Computed values

* NbNiSi2 (P4/nmm): rVV10 near-Fermi-level density of states (DOS, window half-width ≈ 0.4 eV) 0.577 states/eV per atom, DOS spin polarization near EF -4.02 %, highest spin magnetic moment among all atomic sites 0.180 μB
* In4GaAlN6 (P3), N_i^×, 36 atoms per supercell: HSE06 calculated occupied-unoccupied gap 0.588 eV, net spin magnetisation per cell 1 μB, highest spin magnetic moment among all atomic sites 0.276 μB
* SrMg2Cu2Sn2 (R-3m): r²SCAN+rVV10 (remark: doubtful: it includes the strain energy of another functional's geometry) ΔEf -0.34 eV atom⁻¹
* (10-10) BaPdAg2Ga4 surface (R-3m), 6.3 Å thick: LDA (remark: doubtful: it includes the strain energy of another functional's geometry) surface energy 1.08 J/m^2
* Ni2In3 (P-3m1), Ru_Ni, 1/12 substitution: r2SCAN (remark: doubtful) energy of substitution 0.44 eV
* CoNiGe (Pmc21), V_Ni^× (next to 4 Co, 5 Ge and 4 Ni), 24-atom supercell, referenced to the pure elements: HSE06 (remark: doubtful: it includes the strain energy of another functional's geometry) energy of formation 0.48 eV
* CoAuSn4, (10-10) film, about 8 Å thick ({211} on the underlying cubic axes): HSE06 work function φ 4.45 eV
* (001) FeNi2 surface (Cmcm), 8.7 Å thick: r2SCAN surface energy 2.52 J/m^2
* (110) BaCaCdPAs surface (Cmc21), 12.7 Å thick: SCAN CBM depth below vacuum 1.93 eV
* (010) LiAuP2 surface (C2/m), 8.0 Å thick: HSE06 calculated Eg 0.00 eV
* (110) CaAuZn3 surface (Cmcm), 20.5 Å thick: HSE06 (remark: doubtful: it includes the strain energy of another functional's geometry) surface energy 0.75 J/m^2
* Pb4SnSe2Te3 (Imm2): HISS average electron effective mass 0.15 m_e
* NiAuSn6 (C2/m): MACE-MPA-0 (machine-learned potential) bulk elastic modulus 55 GPa
* Hf2Mn3Ga (P63/mmc), (10-10) surface, 8.5 Å film: HSEsol calculated Eg 0.00 eV
* ScPt2Zn (I4/mmm), Pt_Sc^×, 32 atoms per supercell: r2SCAN near-Fermi-level density of states (DOS, window half-width ≈ 0.4 eV) 0.274 states/eV per atom
* La2Sb (P4/nmm): rev-vdW-DF2 near-Fermi-level density of states (DOS, window half-width ≈ 0.2 eV) 1.211 states/eV per atom
* Ti3GaC (P4/mbm), (101) surface, 11.8 Å film: HISS near-Fermi-level density of states (DOS, window half-width ≈ 0.2 eV) 0.397 states/eV per atom
* CoNiCu4 (Cm), (010) surface, 7.4 Å film: LDA near-Fermi-level density of states (DOS, window half-width ≈ 0.2 eV) 0.847 states/eV per atom, DOS spin polarization near EF -59.94 %, highest spin magnetic moment among all atomic sites 1.685 μB
* Nb4V2C3 (P31m), (10-10) surface, 18.2 Å film: MACE-MPA-0 (machine-learned potential) surface energy 2.77 J/m^2
* baddeleyite-type TaNO, Al_Ta, 1/8 substitution: evGW0@PBEsol calculated largest spacing between adjacent energy levels near the Fermi level 2.433 eV, calculated occupied-unoccupied gap 2.433 eV; vs experiment: undoped TaNO (P21/c): band gap 2.5 eV
* (110) L21 TaNi2Al surface, 6.3 Å thick: PBEsol surface energy 2.30 J/m^2
* TiMoB4 (P6/mmm): PBEsol near-Fermi-level density of states (DOS, window half-width ≈ 0.4 eV) 0.344 states/eV per atom
* Ta2RuCoSi2 (R-3m): r²SCAN+rVV10 calculated Eg 0.00 eV
* YAgS2 (C2/m), V_Ag^×, 32-atom supercell, referenced to the pure elements: r2SCAN energy of formation 1.16 eV